Computed values

HSE06 predicts that an aluminum–fluorine defect pair (Al$_\text{Si}$–F$_\text{O}$) in α-quartz SiO$_{2}$ (P3$_{2}$21) (minimum-energy configuration at every charge state) (remark: not checked against measurements) has a relaxation volume (charge +1, Fermi level at the valence band top) of 10.2 Å³ and a relaxation volume (charge +1, Fermi level at the conduction band bottom) of 27.0 Å³. r²SCAN gives hydrogen diffusing interstitially in MoSi$_{2}$ (I4/mmm) (at the highest-energy saddle point for 3D diffusion, H coordinated by 2 Si) (remark: rough, from a coarse k-mesh) a relaxation volume of 3.6 Å³. HSE06 gives N on O's site next to a vacancy of Al in rhombohedral LaAlO3 (R-3c) (in its lowest form at each charge) (remark: rough, as the host's stress is far from linear; the pair may not be bound; not checked against measurements) a relaxation volume (charge -3, Fermi level at the valence band top) of 11.7 Å³ and a relaxation volume (charge -3, Fermi level at the conduction band bottom) of 16.1 Å³. DD-r2SCAN gives Ca on Ga's site next to Sn on Ga's site in β-Ga2O3 (C2/m) (in its lowest form at each charge) (remark: not checked against measurements) a relaxation volume (charge +1, Fermi level at the valence band top) of 18.9 Å³ and a relaxation volume (charge +1, Fermi level at the conduction band bottom) of 26.0 Å³. r²SCAN gives an added Ti atom in TiSi (Pnma) (having taken the site of one Si, which it pushed off) (remark: it's magnetic in only some functionals) a relaxation volume (192-site supercell) of 25.4 Å³, a distance from the defect atom to the nearest Si atom of 2.35 Å, a Bader charge of the Ti defect atom of 0.80 e and a local magnetic moment of the Ti defect atom along the cell's of 0.46 μB. DD-r2SCAN gives an aluminum–nitrogen defect pair (Al$_\text{C}$–N$_\text{C}$) in C (Fd-3m) (minimum-energy configuration at every charge state) a relaxation volume (charge 0) of 9.3 Å³, a slope of the formation energy with tensile biaxial strain in the (001) plane (charge 0) of -486 meV/%, a slope of the formation energy with tensile strain under uniaxial stress along [110] (charge 0, minimum over orientations) of -251 meV/% and a slope of the formation energy with tensile strain under uniaxial stress along [110] (charge 0, maximum over orientations) of -230 meV/%. HSEsol predicts that a silicon–silicon defect pair (Si$_\text{Hf}$–Si$_\text{Hf}$) in hafnon (HfSiO$_{4}$) (minimum-energy configuration at every charge state) (remark: not checked against measurements) has a relaxation volume (charge -2, Fermi level at the valence band top) of 11.0 Å³, a relaxation volume (charge -2, Fermi level at the conduction band bottom) of 3.8 Å³, a slope of the formation energy with tensile biaxial strain in the (001) plane (charge -2, Fermi level at the valence band top) of -153 meV/%, a slope of the formation energy with tensile strain under uniaxial stress along [100] (charge -2, Fermi level at the valence band top, minimum over orientations) of -76 meV/% and a slope of the formation energy with tensile strain under uniaxial stress along [100] (charge -2, Fermi level at the valence band top, maximum over orientations) of -68 meV/%. r²SCAN predicts that chlorine diffusing interstitially in Hf (P6$_{3}$/mmc) (2D migration within the (001) plane, highest saddle point, Cl with 6 Hf neighbours, host Hf relaxed off-site) (remark: rough, from a coarse k-mesh) has a relaxation volume of 18.4 Å³.